r2SCAN+rVV10 gives the ethanol/Au(111) adsorption system with a clean substrate surface (coverage 0.86 per nm², intact) (remark: the real surface's reconstruction is left out) a length of the shortest adsorbate-to-surface O-Au bond of 2.60 Å and a maximum adsorption-induced C–O bond length change of 0.013 Å.